Calculated properties

4H-CSi, aluminum-on-silicon substitution next to a germanium-on-silicon substitution, 4H polytype, charge 0, spin 1/2, on the hexagonal site of Si and the hexagonal site of Si, about C1 symmetry, nucleus: Si with 4 C at 1.88 to 1.89 Å, 7.88 Å from the atom with the most spin by hybrid DFT (HSE06) (remark: probably depends on the cell's size; rough, as it's sensitive to the k-mesh; the isotropic part lacks core polarization) => ²⁹Si A-tensor principal component of least magnitude 10.7 MHz, intermediate-magnitude principal value of the ²⁹Si hyperfine tensor 17.8 MHz, silicon-29 hyperfine interaction along the principal axis of strongest coupling 18.4 MHz